r²SCAN+rVV10 predicts that strontium europium bismuth oxide (Sr2Eu2Bi2O) (I4/mmm) has a plasma frequency ω_p of 0.41 eV, an RMS Fermi velocity of 1.93 ×10⁵ m/s, a ρ·λ of 609 ×10⁻¹⁶ Ω m², a smallest intraband plasma frequency of 0.29 eV, an ω_p,max of 0.45 eV and a resistivity–mean free path product along the best axis of 499 ×10⁻¹⁶ Ω m².

r²SCAN predicts that Ni3Ga2Al2 (R-3m) has a plasma frequency ω_p of 5.79 eV, an RMS Fermi velocity of 6.46 ×10⁵ m/s, a ρ·λ of 10.9 ×10⁻¹⁶ Ω m², a smallest intraband plasma frequency of 5.26 eV, an ω_p,max of 6.04 eV and a resistivity–mean free path product along the best axis of 10.4 ×10⁻¹⁶ Ω m².

r²SCAN gives zirconium aluminum boride (ZrAl2B6) (P6/mmm) a plasma frequency ω_p of 5.49 eV, an RMS Fermi velocity of 8.30 ×10⁵ m/s, a ρ·λ of 14.3 ×10⁻¹⁶ Ω m², a smallest intraband plasma frequency of 4.59 eV, an ω_p,max of 6.95 eV and a resistivity–mean free path product along the best axis of 9.12 ×10⁻¹⁶ Ω m².

r²SCAN+rVV10 gives strontium rhodium silicide (SrRhSi) (P4/nmm) a plasma frequency ω_p of 3.56 eV, an RMS Fermi velocity of 5.31 ×10⁵ m/s, a ρ·λ of 21.0 ×10⁻¹⁶ Ω m², a smallest intraband plasma frequency of 3.35 eV, an ω_p,max of 3.95 eV and a resistivity–mean free path product along the best axis of 17.7 ×10⁻¹⁶ Ω m².

r²SCAN gives Au8ZnAl2 intermetallic (C2/m) a plasma frequency ω_p of 5.82 eV, an RMS Fermi velocity of 10.8 ×10⁵ m/s, a ρ·λ of 16.2 ×10⁻¹⁶ Ω m², a smallest intraband plasma frequency of 5.55 eV, an ω_p,max of 6.03 eV and a resistivity–mean free path product along the best axis of 14.9 ×10⁻¹⁶ Ω m².

r²SCAN+rVV10 predicts that yttrium tin selenide (Y3SnSe6) (Cmc21) has a plasma frequency ω_p of 0.99 eV, an RMS Fermi velocity of 2.49 ×10⁵ m/s, a ρ·λ of 143 ×10⁻¹⁶ Ω m², a smallest intraband plasma frequency of 0.25 eV, an ω_p,max of 1.68 eV and a resistivity–mean free path product along the best axis of 52.2 ×10⁻¹⁶ Ω m².

r²SCAN predicts that YNiGa3 intermetallic (I-4m2) has a plasma frequency ω_p of 4.89 eV, an RMS Fermi velocity of 5.91 ×10⁵ m/s, a ρ·λ of 12.7 ×10⁻¹⁶ Ω m², a smallest intraband plasma frequency of 4.71 eV, an ω_p,max of 5.24 eV and a resistivity–mean free path product along the best axis of 10.7 ×10⁻¹⁶ Ω m².

r²SCAN predicts that Mg3Au2Ge (P4/mmm) has a plasma frequency ω_p of 8.56 eV, an RMS Fermi velocity of 13.4 ×10⁵ m/s, a ρ·λ of 9.40 ×10⁻¹⁶ Ω m², a smallest intraband plasma frequency of 8.06 eV, an ω_p,max of 8.81 eV and a resistivity–mean free path product along the best axis of 8.95 ×10⁻¹⁶ Ω m².

r²SCAN gives La8Al intermetallic (I4/mmm) a plasma frequency ω_p of 3.35 eV, an RMS Fermi velocity of 3.47 ×10⁵ m/s, a ρ·λ of 15.9 ×10⁻¹⁶ Ω m², a smallest intraband plasma frequency of 3.07 eV, an ω_p,max of 3.85 eV and a resistivity–mean free path product along the best axis of 12.0 ×10⁻¹⁶ Ω m².

r²SCAN gives LaMn2Si (R3m) a plasma frequency ω_p of 1.25 eV, an RMS Fermi velocity of 1.47 ×10⁵ m/s, a ρ·λ of 63.4 ×10⁻¹⁶ Ω m², a smallest intraband plasma frequency of 0.71 eV, an ω_p,max of 1.45 eV and a resistivity–mean free path product along the best axis of 48.8 ×10⁻¹⁶ Ω m².

r²SCAN predicts that strontium chromium palladium arsenide (Sr2CrPd3As4) (P-4m2) has a plasma frequency ω_p of 2.57 eV, an RMS Fermi velocity of 3.20 ×10⁵ m/s, a ρ·λ of 26.4 ×10⁻¹⁶ Ω m², a smallest intraband plasma frequency of 1.32 eV, an ω_p,max of 3.01 eV and a resistivity–mean free path product along the best axis of 19.3 ×10⁻¹⁶ Ω m².

r²SCAN predicts that Zr2CuZn6 intermetallic (P-3m1) has a plasma frequency ω_p of 4.27 eV, an RMS Fermi velocity of 4.71 ×10⁵ m/s, a ρ·λ of 13.4 ×10⁻¹⁶ Ω m², a smallest intraband plasma frequency of 4.20 eV, an ω_p,max of 4.40 eV and a resistivity–mean free path product along the best axis of 12.4 ×10⁻¹⁶ Ω m².

r²SCAN predicts that HfNbAl6 (P4/mmm) has a plasma frequency ω_p of 2.99 eV, an RMS Fermi velocity of 5.04 ×10⁵ m/s, a ρ·λ of 29.9 ×10⁻¹⁶ Ω m², a smallest intraband plasma frequency of 2.56 eV, an ω_p,max of 3.18 eV and a resistivity–mean free path product along the best axis of 27.1 ×10⁻¹⁶ Ω m².

r²SCAN gives YZr5Al3 (P63/mcm) a plasma frequency ω_p of 3.08 eV, an RMS Fermi velocity of 3.26 ×10⁵ m/s, a ρ·λ of 18.0 ×10⁻¹⁶ Ω m², a smallest intraband plasma frequency of 2.89 eV, an ω_p,max of 3.43 eV and a resistivity–mean free path product along the best axis of 14.0 ×10⁻¹⁶ Ω m².

r²SCAN predicts that lanthanum gold carbide (La5Au2C2) (Pbam) has a plasma frequency ω_p of 1.95 eV, an RMS Fermi velocity of 2.28 ×10⁵ m/s, a ρ·λ of 33.1 ×10⁻¹⁶ Ω m², a smallest intraband plasma frequency of 1.74 eV, an ω_p,max of 2.10 eV and a resistivity–mean free path product along the best axis of 28.7 ×10⁻¹⁶ Ω m².

r²SCAN predicts that MgRh4Ir intermetallic (C2/m) has a plasma frequency ω_p of 4.96 eV, an RMS Fermi velocity of 3.16 ×10⁵ m/s, a ρ·λ of 7.25 ×10⁻¹⁶ Ω m², a smallest intraband plasma frequency of 3.79 eV, an ω_p,max of 6.50 eV and a resistivity–mean free path product along the best axis of 4.70 ×10⁻¹⁶ Ω m².